Computed values

Task: estimate the PBEsol+D3(BJ) result for a neutral Rb monovacancy (next to 1 Au and 5 I) in AuRb3I2 (space group No. 139) (30-atom supercell).
Answer: calculated widest gap near the Fermi level 2.978 eV and calculated gap between filled and empty levels 0.000 eV

When undoped AlAgS2 (chalcopyrite, I-42d) is measured, the band gap is 3.13 eV.
Q: What does DD-r2SCANH give for Sn replacing S (4-fold site) in AlAgS2 (space group No. 156) (sublattice concentration 1/18) (remark: doubtful: the run may have ended in a false, metastable or unconverged electronic or spin state)?
A: The calculated widest gap near the Fermi level is 0.667 eV, the calculated gap between filled and empty levels is 0.000 eV, the net spin moment of the cell is 0.250 μB and the largest spin moment on one atom is 0.066 μB.